First-principles data

amorphous InGaZnO4, O atom (of a hydroxyl; neighbours Ga at 2.02 Å (which has 5 O), In at 2.28 Å (6 O), In at 2.33 Å (5 O); H at 0.983 Å; 0.98 Å from the defect) at interstitial H (charge +1; as a hydroxyl; nearest metals In at 2.5 Å, In at 2.7 Å, In at 2.7 Å, Ga at 2.7 Å and Ga at 2.8 Å) by r2SCAN with half a core hole (remark: such values missed their lab check; a learned potential made the glass) -> ΔE_onset (O K-edge XAS, relative to the same atom without the defect) 1.97 eV, E_centroid(with defect) − E_centroid(without defect) for the same atom's O K-edge absorption 1.47 eV
amorphous In-Ga-Zn-O (In:Ga:Zn = 1:3:6), O atom (neighbours Ga at 1.90 Å (which has 3 O), Ga at 1.90 Å (4 O), Zn at 2.01 Å (4 O); 2.37 Å from the defect) at an O vacancy (charge 0; the missing O was bonded to 1 Ga and 3 Zn; nearest metals Zn at 2.1 Å, Zn at 2.1 Å, Zn at 2.5 Å, Ga at 2.6 Å and Ga at 3.1 Å) by r2SCAN with half a core hole (remark: such values missed their lab check; a learned potential made the glass) -> ΔE_onset (O K-edge XAS, relative to the same atom without the defect) 0.06 eV, E_centroid(with defect) − E_centroid(without defect) for the same atom's O K-edge absorption -0.27 eV
amorphous In-Ga-Zn oxide (In:Ga:Zn = 10:1:1), O atom (neighbours Ga at 1.86 Å (which has 4 O), In at 2.05 Å (5 O), In at 2.28 Å (6 O), In at 2.57 Å (6 O); 2.08 Å from the defect) at an O vacancy (charge +2; the missing O was bonded to 2 In and 1 Ga; nearest metals In at 2.0 Å, In at 2.2 Å, Ga at 2.3 Å, In at 3.6 Å and Zn at 3.8 Å) by r2SCAN with half a core hole (remark: such values missed their lab check; a learned potential made the glass; includes a lasting rearrangement of the glass) -> ΔE_onset (O K-edge XAS, relative to the same atom without the defect) -0.66 eV, E_centroid(with defect) − E_centroid(without defect) for the same atom's O K-edge absorption 0.00 eV
In2O3 (amorphous), O atom (neighbours In at 2.17 Å (which has 5 O), In at 2.22 Å (5 O), In at 2.28 Å (4 O), In at 2.32 Å (6 O); 3.64 Å from the defect) at an O vacancy (charge 0; the missing O was bonded to 3 In; nearest metals In at 1.5 Å, In at 1.8 Å, In at 3.0 Å, In at 3.6 Å and In at 3.7 Å) by LAK with a full core hole on r2SCAN geometries (remark: such values missed their lab check; a learned potential made the glass) -> ΔE_onset (O K-edge XAS, relative to the same atom without the defect) -0.30 eV, E_centroid(with defect) − E_centroid(without defect) for the same atom's O K-edge absorption -0.15 eV
amorphous indium gallium oxide with an atomic In:Ga ratio of 3:1, O atom (of a hydroxyl; neighbours Ga at 2.12 Å (which has 5 O), In at 2.23 Å (5 O), In at 2.25 Å (5 O); H at 0.989 Å; 0.99 Å from the defect) at interstitial H (charge +1; as a hydroxyl; nearest metals In at 2.4 Å, Ga at 2.6 Å, In at 2.7 Å, In at 2.9 Å and Ga at 3.2 Å) by r2SCAN with a full core hole (remark: such values missed their lab check; a learned potential made the glass) -> ΔE_onset (O K-edge XAS, relative to the same atom without the defect) 1.99 eV, E_centroid(with defect) − E_centroid(without defect) for the same atom's O K-edge absorption 0.80 eV
amorphous In-Ga-Zn-O (In:Ga:Zn = 1:1:2), O atom (neighbours Ga at 1.80 Å (which has 4 O), Ga at 2.06 Å (6 O), In at 2.11 Å (5 O); 3.51 Å from the defect) at an O vacancy (charge 0; the missing O was bonded to 1 In, 1 Ga and 2 Zn; nearest metals Zn at 1.6 Å, Zn at 1.7 Å, In at 2.1 Å, Ga at 2.9 Å and Ga at 3.7 Å) by r2SCAN with half a core hole (remark: such values missed their lab check; a learned potential made the glass; includes a lasting rearrangement of the glass) -> ΔE_onset (O K-edge XAS, relative to the same atom without the defect) -0.22 eV, E_centroid(with defect) − E_centroid(without defect) for the same atom's O K-edge absorption -0.35 eV
amorphous In-Ga-Zn oxide (In:Ga:Zn = 1:2:1), O atom (of those within 4 Å) whose 1s level changes most at an O vacancy (charge 0) by LAK with a full core hole on r2SCAN geometries (remark: such values missed their lab check; a learned potential made the glass; some sites include a lasting rearrangement of the glass) -> shift in the O K-edge absorption threshold from that of the same atom with no defect, average of 16 sites -0.24 eV, change in onset energy of an atom's O K-edge absorption on introducing the defect, lowest of 16 sites -0.86 eV, O K-edge absorption onset shift relative to the same atom without the defect, maximum over 16 sites 0.24 eV, 1σ scatter of the energy shift of the O K-edge XAS onset over 16 sites 0.30 eV, average defect-induced shift in the oxygen K-edge absorption onset over the 4 sites with 2 Ga and 1 Zn bonded neighbours, each referenced to the same atom without the defect -0.13 eV, shift of the onset of the O K-edge absorption (relative to the same atom without the defect, mean over the 4 sites where it's bonded to 1 In, 1 Ga and 1 Zn) -0.44 eV
amorphous In-Ga-Zn oxide (In:Ga:Zn = 5:1:3), O atom (of a hydroxyl; neighbours Zn at 1.96 Å (which has 4 O), In at 2.20 Å (6 O), In at 2.63 Å (6 O); H at 0.997 Å; 1.0 Å from the defect) at interstitial H (charge +1; as a hydroxyl; nearest metals Zn at 2.4 Å, In at 2.5 Å, In at 2.8 Å, In at 3.0 Å and In at 3.1 Å) by LAK with a full core hole on r2SCAN geometries (remark: such values missed their lab check; a learned potential made the glass) -> ΔE_onset (O K-edge XAS, relative to the same atom without the defect) 1.99 eV, E_centroid(with defect) − E_centroid(without defect) for the same atom's O K-edge absorption 0.91 eV